Simulation summary

r2SCAN+rVV10 run on monoclinic Ag₃SAt (P2₁) finished: number of electrons in occupied 4d states per Ag atom = 9.8, band center ε_4d − E_VBM of occupied Ag states = -3.92 eV, number of electrons in occupied 3p states per S atom = 4.9, band center ε_3p − E_VBM of occupied S states = -3.55 eV, number of electrons in occupied 6p states per At atom = 5.4, band center ε_6p − E_VBM of occupied At states = -2.52 eV
r2SCAN+rVV10 run on orthorhombic BNH₂F₂ (Cmc2₁) finished: number of electrons in occupied 2p states per F atom = 5.5, band center ε_2p − E_VBM of occupied F states = -2.66 eV
r2SCAN meta-GGA run on monoclinic YRhAl₁₁ (C2/m) finished: number of electrons in occupied 4d states per Y atom = 2.2, barycentre of the filled part of the Y 4d band referenced to the Fermi energy = -2.64 eV, number of electrons in occupied 4d states per Rh atom = 8.5, barycentre of the filled part of the Rh 4d band referenced to the Fermi energy = -3.69 eV, number of electrons in occupied 3p states per Al atom = 2.1, barycentre of the filled part of the Al 3p band referenced to the Fermi energy = -4.45 eV
r2SCAN meta-GGA run on cubic La₃Co₄Sn₄ (I4̄3m) finished: number of electrons in occupied 5s states per Sn atom = 1.4, barycentre of the filled part of the Sn 5s band referenced to the Fermi energy = -7.91 eV, number of electrons in occupied 5p states per Sn atom = 2.9, barycentre of the filled part of the Sn 5p band referenced to the Fermi energy = -2.78 eV
r2SCAN meta-GGA run on Cu2Cr3TiS8 (R-3m) finished: number of electrons in occupied 3d states per Cu atom = 9.6, barycentre of the filled part of the Cu 3d band referenced to the Fermi energy = -2.19 eV, number of electrons in occupied 3d states per Cr atom = 4.7, barycentre of the filled part of the Cr 3d band referenced to the Fermi energy = -2.32 eV, number of electrons in occupied 3d states per Ti atom = 2.6, barycentre of the filled part of the Ti 3d band referenced to the Fermi energy = -3.23 eV
r2SCAN+rVV10 run on triclinic C₁₃H₁₁CuN₃O₅S (P1) finished: number of electrons in occupied 3d states per Cu atom = 9.3, band center ε_3d − E_VBM of occupied Cu states = -2.12 eV, number of electrons in occupied 2p states per C atom = 2.7, band center ε_2p − E_VBM of occupied C states = -5.37 eV, number of electrons in occupied 2p states per O atom = 4.6, band center ε_2p − E_VBM of occupied O states = -3.88 eV
r2SCAN+rVV10 run on Tl4CeTe4 (C2/m) finished: number of electrons in occupied 5s states per Te atom = 1.7, band center ε_5s − E_VBM of occupied Te states = -10.36 eV, number of electrons in occupied 5p states per Te atom = 4.3, band center ε_5p − E_VBM of occupied Te states = -1.69 eV
r2SCAN+rVV10 run on triclinic C₄H₂₂Cl₃NdO₁₀ (P1̄) finished: number of electrons in occupied 5d states per Nd atom = 1.1, band center ε_5d − E_VBM of occupied Nd states = -3.39 eV, number of electrons in occupied 1s states per H atom = 0.5, band center ε_1s − E_VBM of occupied H states = -5.82 eV, number of electrons in occupied 2p states per C atom = 2.6, band center ε_2p − E_VBM of occupied C states = -4.83 eV
r2SCAN meta-GGA run on monoclinic TlSr(CO₃)₂ (C2/c) finished: number of electrons in occupied 6s states per Tl atom = 1.4, barycentre of the filled part of the Tl 6s band referenced to the Fermi energy = -3.92 eV, number of electrons in occupied 6p states per Tl atom = 0.7, barycentre of the filled part of the Tl 6p band referenced to the Fermi energy = -5.53 eV, number of electrons in occupied 2p states per C atom = 1.4, barycentre of the filled part of the C 2p band referenced to the Fermi energy = -7.07 eV
r2SCAN meta-GGA run on CuAuIn (Imma) finished: number of electrons in occupied 5p states per In atom = 2.2, barycentre of the filled part of the In 5p band referenced to the Fermi energy = -3.98 eV
r2SCAN meta-GGA run on orthorhombic Sr₂MgIr₂ (Immm) finished: number of electrons in occupied 5d states per Ir atom = 8.5, barycentre of the filled part of the Ir 5d band referenced to the Fermi energy = -2.18 eV
r2SCAN meta-GGA run on tetragonal TaPd₅Cu₂ (I4/mmm) finished: number of electrons in occupied 5d states per Ta atom = 3.6, barycentre of the filled part of the Ta 5d band referenced to the Fermi energy = -3.57 eV, number of electrons in occupied 4d states per Pd atom = 9.3, barycentre of the filled part of the Pd 4d band referenced to the Fermi energy = -3.47 eV, number of electrons in occupied 3d states per Cu atom = 9.8, barycentre of the filled part of the Cu 3d band referenced to the Fermi energy = -2.32 eV
r2SCAN+U run on triclinic (H₃O)K₂UO₂(C₂O₄)₂(HSeO₃)·H₂O (P1̄) finished: number of electrons in occupied 4p states per Se atom = 2.1, band center ε_4p − E_VBM of occupied Se states = -4.57 eV
r2SCAN meta-GGA run on tetragonal ScZnGa₂ (P4/mmm) finished: number of electrons in occupied 4p states per Ga atom = 2.5, barycentre of the filled part of the Ga 4p band referenced to the Fermi energy = -3.36 eV
r2SCAN meta-GGA run on monoclinic La₃MnGa₃ (C2/m) finished: number of electrons in occupied 5d states per La atom = 2.1, barycentre of the filled part of the La 5d band referenced to the Fermi energy = -1.54 eV, number of electrons in occupied 4f states per La atom = 0.1, barycentre of the filled part of the La 4f band referenced to the Fermi energy = -0.98 eV, number of electrons in occupied 3d states per Mn atom = 5.4, barycentre of the filled part of the Mn 3d band referenced to the Fermi energy = -3.25 eV
r2SCAN meta-GGA run on Ba2RhPdZn6 (Fm-3m) finished: number of electrons in occupied 3d states per Zn atom = 10, barycentre of the filled part of the Zn 3d band referenced to the Fermi energy = -7.17 eV
r2SCAN+U run on tetragonal NaNpMo₂O₈ (I4̄) finished: number of electrons in occupied 6d states per Np atom = 1.1, band center ε_6d − E_VBM of occupied Np states = -5.63 eV, number of electrons in occupied 5f states per Np atom = 4.1, band center ε_5f − E_VBM of occupied Np states = -0.26 eV, number of electrons in occupied 4d states per Mo atom = 3.4, band center ε_4d − E_VBM of occupied Mo states = -6.35 eV
r2SCAN meta-GGA run on tetragonal UNpSbN₂ (I4mm) finished: number of electrons in occupied 2p states per N atom = 3.6, barycentre of the filled part of the N 2p band referenced to the Fermi energy = -3.88 eV
r2SCAN meta-GGA run on orthorhombic MnAg₂Zn₄ (Cmmm) finished: number of electrons in occupied 3d states per Mn atom = 5.7, barycentre of the filled part of the Mn 3d band referenced to the Fermi energy = -3.18 eV, number of electrons in occupied 4d states per Ag atom = 9.9, barycentre of the filled part of the Ag 4d band referenced to the Fermi energy = -5.05 eV, number of electrons in occupied 3d states per Zn atom = 10, barycentre of the filled part of the Zn 3d band referenced to the Fermi energy = -7.83 eV
r2SCAN meta-GGA run on rhombohedral La₃Rh₇Ge₂ (R3̄m) finished: number of electrons in occupied 4s states per Ge atom = 1.3, barycentre of the filled part of the Ge 4s band referenced to the Fermi energy = -9.54 eV, number of electrons in occupied 4p states per Ge atom = 2.6, barycentre of the filled part of the Ge 4p band referenced to the Fermi energy = -4.15 eV
r2SCAN meta-GGA run on monoclinic Dy₂O₂(SO₄) (C2/c) finished: number of electrons in occupied 5d states per Dy atom = 1.2, band center ε_5d − E_VBM of occupied Dy states = -2.36 eV, number of electrons in occupied 3p states per S atom = 1.2, band center ε_3p − E_VBM of occupied S states = -7.04 eV, number of electrons in occupied 2p states per O atom = 4.9, band center ε_2p − E_VBM of occupied O states = -2.75 eV
r2SCAN meta-GGA run on monoclinic Ca₂ZnIn₃ (Cm) finished: number of electrons in occupied 3d states per Zn atom = 10, barycentre of the filled part of the Zn 3d band referenced to the Fermi energy = -7.46 eV, number of electrons in occupied 5s states per In atom = 1.3, barycentre of the filled part of the In 5s band referenced to the Fermi energy = -5.81 eV, number of electrons in occupied 5p states per In atom = 2.8, barycentre of the filled part of the In 5p band referenced to the Fermi energy = -2.40 eV
r2SCAN+rVV10 run on Sr4AsS2Cl (I4/mmm) finished: number of electrons in occupied 3p states per Cl atom = 5.7, band center ε_3p − E_VBM of occupied Cl states = -5.55 eV
r2SCAN+rVV10 run on orthorhombic Au₂SnBi (Pmmn) finished: number of electrons in occupied 6s states per Bi atom = 1.9, barycentre of the filled part of the Bi 6s band referenced to the Fermi energy = -11.03 eV, number of electrons in occupied 6p states per Bi atom = 3.2, barycentre of the filled part of the Bi 6p band referenced to the Fermi energy = -3.25 eV